First-principles data

A neutral Se vacancy in BeCdSe2 in P-4m2 (32-atom cell) was studied in HSE06, where its computed maximum gap around the Fermi energy equals 2.476 eV and its computed highest occupied to lowest unoccupied eigenvalue gap equals 2.476 eV.

Within rVV10, a 2D sheet of S10Ta2W3 in Cm, #8 (N = 2 layers) is found to have a cleavage energy of 0.51 J/m^2.

Within r2SCAN, a neutral Ga vacancy (site 3 of 6) in Ga6NAs4Sb in Cm (36-atom cell) is found to have a mean outward relaxation of the nearest neighbours around the defect of -0.430 Å and a displacement d_max of the most displaced host atom of 1.664 Å.

A Ni-for-Pd substitution in lead palladium oxide (PbPdO2) in Imma, #74 (on 1 of 8 sublattice sites) was studied in r2SCAN, where its cell parameter a equals 5.433 Å, its length of lattice vector b equals 9.392 Å, its c equals 4.697 Å, its average distance from the impurity site to the 4 nearest atoms equals 1.888 Å and its ΔV_atom/V_atom equals -1.586 %.

Within r2SCAN, the (11-20) surface of TaCrB4 in P6/mmm (6.1 Å film) (remark: doubtful: it includes the strain energy of another functional's geometry) is found to have a surface energy per unit area of 3.05 J/m^2.

The (10-10) surface of FeHf2V3 in P63/mmc, #194 (film thickness 8.9 Å) was studied in HSE06, where its density of states within about 0.2 eV of the Fermi energy equals 0.697 states/eV per atom.

The (110) surface of MgZrRhZn in F-43m (4.5 Å film) was studied in r2SCAN, where its surface energy per unit area equals 1.47 J/m^2.

Nb2Si6W in C222, #21 was studied in HSE06, where its compression modulus equals 208 GPa.